OH-terminated amorphous SiO2 (4.1 OH nm⁻²), dimethylbis(methylcyclopentadienyl)hafnium adsorbed on a full inhibitor layer of bis(dimethylamino)dimethylsilane (bound by SiMe2(NMe2)2 + H* → SiC4H12N* + C2H7N; 2.1 per nm²), 1.45 nm² of surface per supercell; r2SCAN+rVV10 (remark: not checked against measurements; one patch of a glass that a learned potential made; the slab has a lower form); E_ads of the molecule (negative = bound): -0.88 eV
alpha-Al2O3 (R-3c), interstitial Fe, charge +3, spin 1/2, about Ci symmetry, nucleus: Al with 6 O at 1.80 to 2.10 Å, 2.85 Å from the atom with the most spin, mean of 2 alike, the higher in isotropic coupling's size of 2 such; DD-PBE0 on HSE06 geometries (remark: the isotropic part lacks core polarization); a_iso(²⁷Al): 6.34 MHz; axial part b of the aluminum-27 hyperfine interaction (A∥ = A_iso + 2b): 1.19 MHz
adlayer of ZrCp on Si-terminated ZrSi2(021) (axes c < a < b), slab area 1.53 × 10⁻¹⁴ cm² per cell; rev-vdW-DF2 (remark: not checked against measurements; at best metastable in rev-vdW-DF2; a forced packing, past saturation); ΔEf per adsorbate at 6.6 nm^-2 vs. Zr(s), CH4(g), H2(g), mean: 5.02 eV
wurtzite Al0.75Sc0.25N with Si on 6.25% of the cation sites and compensating vacancies on 2.08% of the cation sites, stress-free, one quasi-random Al32Sc12Si3N48 cell, single domain; GGA-PBEsol (remark: the same calculation in r2SCAN+rVV10 missed its lab check); piezoelectric charge constant d33: 17.3 pm/V; piezoelectric charge constant d31: -5.9 pm/V; piezoelectric charge constant d15: -3.1 pm/V; effective d33,f of a film clamped by its substrate, along c: 10.90 pm/V
reaction Ru(chd)(CO)2* → Ru(CO)2* + chd* on Ru/Si-terminated CsCl-type RuSi(110), chd: 1,3-cyclohexadiene; harmonic transition-state theory on rev-vdW-DF2 (remark: this method missed its lab check on barriers); 200 °C forward rate constant, log10(k/s⁻¹): -1.0; 300 °C forward rate constant, log10(k/s⁻¹): 1.4; 400 °C forward rate constant, log10(k/s⁻¹): 3.2; log10 of the reverse reaction rate per site in s⁻¹ at unit coverages and 300 °C: 2.6
Σ13 (320)[001] symmetric tilt grain boundary in bcc W; PBEsol + Landauer transport (remark: the same calculation in r2SCAN missed its lab check); specific resistance (resistance × area): 1.02 fΩ m²; mean electron reflection probability: 48.2 %; area-normalised Landauer conductance, G/A: 0.4737 ×10¹⁵ S/m²
elementary step cyclo[CCHCH2CHCHCHCH2CH]* + O* -> cyclo[CCCH2CHCHCHCH2CH]* + OH* on the Rh(111) surface; harmonic transition-state theory on optB88-vdW//rev-vdW-DF2 (remark: the same calculation in rev-vdW-DF2 missed its lab check on barriers); log10 of the forward rate constant in s⁻¹ at 200 °C, per site at unit coverages: 0.3; log10 of the forward rate constant in s⁻¹ at 300 °C, per site at unit coverages: 2.6; log10 of the forward rate constant in s⁻¹ at 400 °C, per site at unit coverages: 4.2; log10 of the reverse reaction rate per site in s⁻¹ at unit coverages and 300 °C: 3.7
low-density amorphous InGaZnO4 (5.53 g/cm³), Ga atom (bonded to 4 O; 3.27 Å from the defect) at an O vacancy holding one H (charge +1; as H on metal; the missing O was bonded to 1 In, 2 Ga and 1 Zn; nearest metals Ga at 1.7 Å, In at 2.5 Å, Ga at 2.6 Å, Zn at 2.7 Å and Ga at 3.4 Å); r²SCAN (remark: such values missed their lab check; a learned potential made the glass); ⁷¹Ga C_Q: -16.3 MHz; EFG tensor asymmetry: 0.65